First-principles data

r2SCAN with half a core hole run on a-InGaO (In:Ga = 1:2), O atom (neighbours Ga at 1.77 Å (which has 4 O), In at 2.13 Å (4 O), In at 2.14 Å (6 O); 2.95 Å from the defect) at an O vacancy (charge 0; the missing O was bonded to 3 Ga; nearest metals Ga at 1.5 Å, In at 2.2 Å, Ga at 2.8 Å, Ga at 2.9 Å and Ga at 3.4 Å), 1 eV broadening, energy scale calibrated to ZnO's measured peak (remark: such values missed their lab check; a learned potential made the glass) finished: oxygen K-edge XAS onset (0.25 Mb cross-section threshold) = 531.76 eV, normalized first moment of the O K-edge XAS spectrum over 528–548 eV = 538.98 eV, X-ray absorption peak energy Ep (O K edge, 1st of 2 peaks) = 535.0 eV, position of the 2nd of 2 oxygen K-edge absorption peaks = 538.0 eV
LAK with a full core hole on r2SCAN geometries run on amorphous In-Ga-Zn-O (In:Ga:Zn = 3:2:1), O atom (neighbours Ga at 1.80 Å (which has 4 O), In at 2.15 Å (6 O), In at 2.22 Å (6 O); 2.6 Å from the defect) at an O vacancy (charge 0; the missing O was bonded to 1 In, 2 Ga and 1 Zn; nearest metals Ga at 1.8 Å, In at 1.8 Å, Zn at 2.5 Å, Ga at 2.5 Å and Ga at 3.5 Å), 1 eV broadening, energy scale calibrated to ZnO's measured peak (remark: such values missed their lab check; a learned potential made the glass) finished: oxygen K-edge XAS onset (0.25 Mb cross-section threshold) = 531.74 eV, normalized first moment of the O K-edge XAS spectrum over 528–548 eV = 538.38 eV, X-ray absorption peak energy Ep (O K edge, 1st of 3 peaks) = 533.9 eV, position of the 2nd of 3 oxygen K-edge absorption peaks = 536.6 eV, energy of the 3rd of 3 absorption maxima at the oxygen K edge = 545.0 eV
r2SCAN with half a core hole run on amorphous In-Ga-Zn-O (In:Ga:Zn = 2:3:1), O atom (neighbours Ga at 1.84 Å (which has 5 O), Zn at 1.97 Å (4 O), In at 2.06 Å (5 O)), defect-free, quenched sample 8, 1 eV broadening, energy scale calibrated to ZnO's measured peak (remark: such values missed their lab check; a learned potential made the glass) finished: oxygen K-edge XAS onset (0.25 Mb cross-section threshold) = 531.90 eV, normalized first moment of the O K-edge XAS spectrum over 528–548 eV = 538.96 eV, X-ray absorption peak energy Ep (O K edge, 1st of 5 peaks) = 535.4 eV, position of the 2nd of 5 oxygen K-edge absorption peaks = 539.1 eV, energy of the 3rd of 5 absorption maxima at the oxygen K edge = 541.9 eV, 4th peak energy in O K-XANES (of 5 peaks) = 545.5 eV
LAK with a full core hole on r2SCAN geometries run on amorphous In-Ga-Zn-O (In:Ga:Zn = 5:1:6), O atom (neighbours In at 2.05 Å (which has 5 O), In at 2.07 Å (6 O), In at 2.08 Å (5 O)), defect-free, quenched sample 5, 1 eV broadening, energy scale calibrated to ZnO's measured peak (remark: such values missed their lab check; a learned potential made the glass) finished: oxygen K-edge XAS onset (0.25 Mb cross-section threshold) = 531.35 eV, normalized first moment of the O K-edge XAS spectrum over 528–548 eV = 538.31 eV, X-ray absorption peak energy Ep (O K edge, 1st of 3 peaks) = 533.5 eV, position of the 2nd of 3 oxygen K-edge absorption peaks = 537.8 eV, energy of the 3rd of 3 absorption maxima at the oxygen K edge = 540.2 eV
r2SCAN with half a core hole run on a-GaZnO (Ga:Zn = 1:2), O atom (neighbours Zn at 1.92 Å (which has 3 O), Zn at 1.98 Å (4 O), Zn at 1.99 Å (4 O), Zn at 2.04 Å (4 O)), defect-free, quenched sample 7, 1 eV broadening, energy scale calibrated to ZnO's measured peak (remark: such values missed their lab check; a learned potential made the glass) finished: oxygen K-edge XAS onset (0.25 Mb cross-section threshold) = 532.20 eV, normalized first moment of the O K-edge XAS spectrum over 528–548 eV = 539.12 eV, X-ray absorption peak energy Ep (O K edge, 1st of 2 peaks) = 535.1 eV, position of the 2nd of 2 oxygen K-edge absorption peaks = 543.5 eV
r2SCAN with half a core hole run on amorphous In-Ga oxide (In:Ga = 1:5), O atom (of a hydroxyl; neighbours Ga at 1.89 Å (which has 4 O), Ga at 2.03 Å (6 O); H at 0.974 Å; 0.97 Å from the defect) at interstitial H (charge +1; as a hydroxyl; nearest metals Ga at 2.3 Å, Ga at 2.5 Å, Ga at 2.5 Å, Ga at 2.7 Å and Ga at 3.2 Å), 1 eV broadening, energy scale calibrated to ZnO's measured peak (remark: such values missed their lab check; a learned potential made the glass) finished: oxygen K-edge XAS onset (0.25 Mb cross-section threshold) = 534.65 eV, normalized first moment of the O K-edge XAS spectrum over 528–548 eV = 540.47 eV, X-ray absorption peak energy Ep (O K edge, 1st of 3 peaks) = 538.0 eV, position of the 2nd of 3 oxygen K-edge absorption peaks = 540.7 eV, energy of the 3rd of 3 absorption maxima at the oxygen K edge = 543.7 eV
r2SCAN with half a core hole run on a-InZnO (In:Zn = 1:3), O atom (neighbours Zn at 1.86 Å (which has 3 O), Zn at 1.95 Å (4 O), Zn at 2.02 Å (4 O), Zn at 2.12 Å (5 O); 2.69 Å from the defect) at an O vacancy (charge +2; the missing O was bonded to 1 In and 3 Zn; nearest metals Zn at 2.2 Å, Zn at 2.4 Å, Zn at 2.4 Å, In at 2.6 Å and Zn at 3.1 Å), 1 eV broadening, energy scale calibrated to ZnO's measured peak (remark: such values missed their lab check; a learned potential made the glass) finished: oxygen K-edge XAS onset (0.25 Mb cross-section threshold) = 531.23 eV, normalized first moment of the O K-edge XAS spectrum over 528–548 eV = 539.25 eV, X-ray absorption peak energy Ep (O K edge, 1st of 5 peaks) = 534.8 eV, position of the 2nd of 5 oxygen K-edge absorption peaks = 537.5 eV, energy of the 3rd of 5 absorption maxima at the oxygen K edge = 540.4 eV, 4th peak energy in O K-XANES (of 5 peaks) = 543.1 eV
r2SCAN with a full core hole run on a-InZnO (In:Zn = 1:2), O atom (neighbours Zn at 1.98 Å (which has 4 O), In at 2.06 Å (5 O), In at 2.10 Å (5 O); 2.53 Å from the defect) at an O vacancy (charge 0; the missing O was bonded to 2 In and 2 Zn; nearest metals In at 2.0 Å, Zn at 2.0 Å, Zn at 2.1 Å, In at 2.4 Å and Zn at 3.4 Å), 1 eV broadening, energy scale calibrated to ZnO's measured peak (remark: such values missed their lab check; a learned potential made the glass; it may ionize in a larger cell) finished: oxygen K-edge XAS onset (0.25 Mb cross-section threshold) = 530.95 eV, normalized first moment of the O K-edge XAS spectrum over 528–548 eV = 538.15 eV, X-ray absorption peak energy Ep (O K edge, 1st of 3 peaks) = 532.7 eV, position of the 2nd of 3 oxygen K-edge absorption peaks = 537.2 eV, energy of the 3rd of 3 absorption maxima at the oxygen K edge = 542.4 eV
r2SCAN with a full core hole run on amorphous Ga-Zn oxide (Ga:Zn = 2:1), O atom (neighbours Ga at 1.80 Å (which has 4 O), Ga at 1.81 Å (4 O), Zn at 2.01 Å (4 O)), defect-free, quenched sample 3, 1 eV broadening, energy scale calibrated to ZnO's measured peak (remark: such values missed their lab check; a learned potential made the glass) finished: oxygen K-edge XAS onset (0.25 Mb cross-section threshold) = 532.86 eV, normalized first moment of the O K-edge XAS spectrum over 528–548 eV = 538.94 eV, X-ray absorption peak energy Ep (O K edge, 1st of 3 peaks) = 535.2 eV, position of the 2nd of 3 oxygen K-edge absorption peaks = 537.6 eV, energy of the 3rd of 3 absorption maxima at the oxygen K edge = 544.3 eV
r2SCAN with a full core hole run on a-InGaZnO4 (low density, 4.75 g/cc), O atom (neighbours Ga at 1.81 Å (which has 3 O), Ga at 1.91 Å (4 O), In at 2.22 Å (5 O); 3.14 Å from the defect) at an O vacancy (charge +2; the missing O was bonded to 1 In and 1 Ga; nearest metals In at 2.4 Å, Ga at 2.5 Å, In at 3.0 Å, Ga at 3.3 Å and Zn at 3.3 Å), 1 eV broadening, energy scale calibrated to ZnO's measured peak (remark: such values missed their lab check; a learned potential made the glass; includes a lasting rearrangement of the glass) finished: oxygen K-edge XAS onset (0.25 Mb cross-section threshold) = 531.82 eV, normalized first moment of the O K-edge XAS spectrum over 528–548 eV = 538.49 eV, X-ray absorption peak energy Ep (O K edge, 1st of 2 peaks) = 534.2 eV, position of the 2nd of 2 oxygen K-edge absorption peaks = 538.7 eV
r2SCAN with half a core hole run on amorphous In-Ga-Zn-O (In:Ga:Zn = 1:4:1), O atom (neighbours Ga at 1.82 Å (which has 4 O), Ga at 1.87 Å (4 O), Ga at 2.19 Å (5 O); 2.62 Å from the defect) at an O vacancy (charge +2; the missing O was bonded to 2 Ga and 1 Zn; nearest metals Ga at 1.6 Å, Ga at 2.4 Å, Zn at 2.7 Å, Ga at 3.0 Å and Ga at 3.5 Å), 1 eV broadening, energy scale calibrated to ZnO's measured peak (remark: such values missed their lab check; a learned potential made the glass; includes a lasting rearrangement of the glass) finished: oxygen K-edge XAS onset (0.25 Mb cross-section threshold) = 532.53 eV, normalized first moment of the O K-edge XAS spectrum over 528–548 eV = 538.98 eV, X-ray absorption peak energy Ep (O K edge, 1st of 3 peaks) = 533.9 eV, position of the 2nd of 3 oxygen K-edge absorption peaks = 536.2 eV, energy of the 3rd of 3 absorption maxima at the oxygen K edge = 539.6 eV
LAK with a full core hole on r2SCAN geometries run on amorphous In-Ga-Zn-O (In:Ga:Zn = 2:1:3), O atom (neighbours Ga at 1.82 Å (which has 5 O), In at 2.09 Å (5 O), In at 2.17 Å (5 O)), defect-free, quenched sample 2, 1 eV broadening, energy scale calibrated to ZnO's measured peak (remark: such values missed their lab check; a learned potential made the glass) finished: oxygen K-edge XAS onset (0.25 Mb cross-section threshold) = 531.58 eV, normalized first moment of the O K-edge XAS spectrum over 528–548 eV = 538.85 eV, X-ray absorption peak energy Ep (O K edge, 1st of 5 peaks) = 533.0 eV, position of the 2nd of 5 oxygen K-edge absorption peaks = 537.8 eV, energy of the 3rd of 5 absorption maxima at the oxygen K edge = 539.0 eV, 4th peak energy in O K-XANES (of 5 peaks) = 541.6 eV
r2SCAN with half a core hole run on amorphous In-Ga-Zn-O (In:Ga:Zn = 2:1:1), O atom (of a hydroxyl; neighbours Zn at 2.08 Å (which has 4 O), In at 2.17 Å (6 O), Zn at 2.21 Å (6 O); H at 0.972 Å; 0.97 Å from the defect) at interstitial H (charge +1; as a hydroxyl; nearest metals Zn at 2.5 Å, In at 2.6 Å, Zn at 2.7 Å, Ga at 2.9 Å and Zn at 2.9 Å), 1 eV broadening, energy scale calibrated to ZnO's measured peak (remark: such values missed their lab check; a learned potential made the glass; includes a lasting rearrangement of the glass) finished: oxygen K-edge XAS onset (0.25 Mb cross-section threshold) = 533.91 eV, normalized first moment of the O K-edge XAS spectrum over 528–548 eV = 539.70 eV, O K-edge absorption peak energy (single peak) = 537.1 eV
LAK with a full core hole on r2SCAN geometries run on amorphous In-Ga-Zn-O (In:Ga:Zn = 1:2:1), O atom (neighbours Ga at 1.83 Å (which has 5 O), Ga at 1.89 Å (5 O), In at 2.24 Å (6 O)), defect-free, quenched sample 8, 1 eV broadening, energy scale calibrated to ZnO's measured peak (remark: such values missed their lab check; a learned potential made the glass) finished: oxygen K-edge XAS onset (0.25 Mb cross-section threshold) = 532.28 eV, normalized first moment of the O K-edge XAS spectrum over 528–548 eV = 538.43 eV, X-ray absorption peak energy Ep (O K edge, 1st of 2 peaks) = 534.0 eV, position of the 2nd of 2 oxygen K-edge absorption peaks = 536.7 eV
LAK with a full core hole on r2SCAN geometries run on a-InZnO (In:Zn = 2:1), O atom (neighbours Zn at 1.86 Å (which has 4 O), In at 2.09 Å (5 O), In at 2.09 Å (6 O)), defect-free, quenched sample 6, 1 eV broadening, energy scale calibrated to ZnO's measured peak (remark: such values missed their lab check; a learned potential made the glass) finished: oxygen K-edge XAS onset (0.25 Mb cross-section threshold) = 531.19 eV, normalized first moment of the O K-edge XAS spectrum over 528–548 eV = 538.56 eV, X-ray absorption peak energy Ep (O K edge, 1st of 4 peaks) = 534.1 eV, position of the 2nd of 4 oxygen K-edge absorption peaks = 537.9 eV, energy of the 3rd of 4 absorption maxima at the oxygen K edge = 540.0 eV, 4th peak energy in O K-XANES (of 4 peaks) = 544.2 eV
r2SCAN with half a core hole run on amorphous In-Ga-Zn-O (In:Ga:Zn = 4:2:3), O atom (neighbours Zn at 2.03 Å (which has 4 O), Zn at 2.09 Å (4 O), In at 2.10 Å (6 O), In at 2.20 Å (6 O)), defect-free, quenched sample 5, 1 eV broadening, energy scale calibrated to ZnO's measured peak (remark: such values missed their lab check; a learned potential made the glass) finished: oxygen K-edge XAS onset (0.25 Mb cross-section threshold) = 531.68 eV, normalized first moment of the O K-edge XAS spectrum over 528–548 eV = 538.49 eV, X-ray absorption peak energy Ep (O K edge, 1st of 2 peaks) = 533.7 eV, position of the 2nd of 2 oxygen K-edge absorption peaks = 538.1 eV
r2SCAN with a full core hole run on a-GaZnO (Ga:Zn = 1:1), O atom (neighbours Ga at 1.88 Å (which has 4 O), Ga at 1.91 Å (4 O), Zn at 1.91 Å (3 O); 2.35 Å from the defect) at an O vacancy (charge +2; the missing O was bonded to 1 Ga and 3 Zn; nearest metals Ga at 2.1 Å, Zn at 2.2 Å, Zn at 2.3 Å, Zn at 2.4 Å and Zn at 3.7 Å), 1 eV broadening, energy scale calibrated to ZnO's measured peak (remark: such values missed their lab check; a learned potential made the glass) finished: oxygen K-edge XAS onset (0.25 Mb cross-section threshold) = 532.06 eV, normalized first moment of the O K-edge XAS spectrum over 528–548 eV = 538.69 eV, X-ray absorption peak energy Ep (O K edge, 1st of 3 peaks) = 533.5 eV, position of the 2nd of 3 oxygen K-edge absorption peaks = 538.9 eV, energy of the 3rd of 3 absorption maxima at the oxygen K edge = 542.6 eV
r2SCAN with a full core hole run on amorphous In-Ga-Zn-O (In:Ga:Zn = 10:1:1), O atom (of a hydroxyl; neighbours Zn at 2.05 Å (which has 5 O), In at 2.26 Å (6 O), In at 2.27 Å (6 O); H at 0.968 Å; 0.97 Å from the defect) at interstitial H (charge +1; as a hydroxyl; nearest metals Zn at 2.5 Å, In at 2.7 Å, In at 2.8 Å, In at 2.8 Å and In at 3.4 Å), 1 eV broadening, energy scale calibrated to ZnO's measured peak (remark: such values missed their lab check; a learned potential made the glass) finished: oxygen K-edge XAS onset (0.25 Mb cross-section threshold) = 533.24 eV, normalized first moment of the O K-edge XAS spectrum over 528–548 eV = 539.16 eV, X-ray absorption peak energy Ep (O K edge, 1st of 2 peaks) = 536.1 eV, position of the 2nd of 2 oxygen K-edge absorption peaks = 539.4 eV
LAK with a full core hole on r2SCAN geometries run on amorphous In-Zn oxide (In:Zn = 1:1), O atom (of a hydroxyl; neighbours Zn at 2.13 Å (which has 4 O), In at 2.24 Å (6 O), In at 2.40 Å (5 O); H at 0.990 Å; 0.99 Å from the defect) at interstitial H (charge +1; as a hydroxyl; nearest metals Zn at 2.2 Å, In at 2.6 Å, In at 2.7 Å, In at 2.7 Å and In at 2.9 Å), 1 eV broadening, energy scale calibrated to ZnO's measured peak (remark: such values missed their lab check; a learned potential made the glass) finished: oxygen K-edge XAS onset (0.25 Mb cross-section threshold) = 533.17 eV, normalized first moment of the O K-edge XAS spectrum over 528–548 eV = 539.15 eV, X-ray absorption peak energy Ep (O K edge, 1st of 2 peaks) = 535.1 eV, position of the 2nd of 2 oxygen K-edge absorption peaks = 539.4 eV
r2SCAN with a full core hole run on amorphous In-Ga-Zn-O (In:Ga:Zn = 2:1:2), O atom (neighbours Ga at 1.81 Å (which has 4 O), Zn at 2.01 Å (3 O), In at 2.43 Å (6 O), In at 2.51 Å (6 O); 3.15 Å from the defect) at an O vacancy (charge 0; the missing O was bonded to 3 In and 1 Zn; nearest metals In at 1.7 Å, Zn at 1.8 Å, In at 2.1 Å, In at 2.6 Å and Zn at 3.5 Å), 1 eV broadening, energy scale calibrated to ZnO's measured peak (remark: such values missed their lab check; a learned potential made the glass) finished: oxygen K-edge XAS onset (0.25 Mb cross-section threshold) = 531.85 eV, normalized first moment of the O K-edge XAS spectrum over 528–548 eV = 538.22 eV, X-ray absorption peak energy Ep (O K edge, 1st of 2 peaks) = 533.4 eV, position of the 2nd of 2 oxygen K-edge absorption peaks = 538.9 eV
r2SCAN with a full core hole run on a-InZnO (In:Zn = 1:5), O atom (of a hydroxyl; neighbours Zn at 2.02 Å (which has 4 O), Zn at 2.04 Å (4 O), Zn at 2.20 Å (5 O); H at 0.972 Å; 0.97 Å from the defect) at interstitial H (charge +1; as a hydroxyl; nearest metals Zn at 2.4 Å, Zn at 2.4 Å, Zn at 2.6 Å, Zn at 2.7 Å and Zn at 2.7 Å), 1 eV broadening, energy scale calibrated to ZnO's measured peak (remark: such values missed their lab check; a learned potential made the glass) finished: oxygen K-edge XAS onset (0.25 Mb cross-section threshold) = 533.68 eV, normalized first moment of the O K-edge XAS spectrum over 528–548 eV = 539.16 eV, O K-edge absorption peak energy (single peak) = 536.3 eV
LAK with a full core hole on r2SCAN geometries run on amorphous In-Ga-Zn-O (In:Ga:Zn = 4:1:1), O atom (of a hydroxyl; neighbours In at 2.11 Å (which has 6 O), In at 2.29 Å (6 O), In at 2.38 Å (6 O); H at 0.980 Å; 0.98 Å from the defect) at interstitial H (charge +1; as a hydroxyl; nearest metals In at 2.4 Å, In at 2.6 Å, In at 2.7 Å, Ga at 2.8 Å and Ga at 2.8 Å), 1 eV broadening, energy scale calibrated to ZnO's measured peak (remark: such values missed their lab check; a learned potential made the glass; includes a lasting rearrangement of the glass) finished: oxygen K-edge XAS onset (0.25 Mb cross-section threshold) = 533.39 eV, normalized first moment of the O K-edge XAS spectrum over 528–548 eV = 539.45 eV, X-ray absorption peak energy Ep (O K edge, 1st of 2 peaks) = 535.2 eV, position of the 2nd of 2 oxygen K-edge absorption peaks = 539.5 eV
r2SCAN with half a core hole run on amorphous In-Ga-Zn-O (In:Ga:Zn = 1:3:2), O atom (of those within 4 Å) whose 1s level changes most at an O vacancy (charge +2) (remark: such values missed their lab check; a learned potential made the glass; some sites include a lasting rearrangement of the glass) finished: mean O K-edge absorption onset over 33 sites (cross-section threshold 0.25 Mb, 1 eV broadening, calibrated to the measured ZnO peak) = 532.10 eV, photon energy at which the O K-edge absorption cross-section rises to 0.25 Mb (lowest of 33 sites, 1 eV broadening, calibrated on the experimental ZnO peak) = 531.11 eV, 33-site maximum of the O K-shell photoabsorption threshold Eth (0.25 Mb crossing, 1 eV smearing, calibrated to the experimental ZnO peak position) = 533.27 eV, O K-edge NEXAFS onset scatter (1σ, N = 33 sites) = 0.54 eV
r2SCAN with half a core hole run on a-InZnO (In:Zn = 5:1), O atom (neighbours Zn at 1.91 Å (which has 4 O), In at 2.11 Å (6 O), In at 2.15 Å (6 O)), defect-free, quenched sample 5, rearranged to a lower form, 1 eV broadening, energy scale calibrated to ZnO's measured peak (remark: such values missed their lab check; a learned potential made the glass) finished: oxygen K-edge XAS onset (0.25 Mb cross-section threshold) = 531.53 eV, normalized first moment of the O K-edge XAS spectrum over 528–548 eV = 538.31 eV, X-ray absorption peak energy Ep (O K edge, 1st of 3 peaks) = 533.5 eV, position of the 2nd of 3 oxygen K-edge absorption peaks = 537.5 eV, energy of the 3rd of 3 absorption maxima at the oxygen K edge = 544.7 eV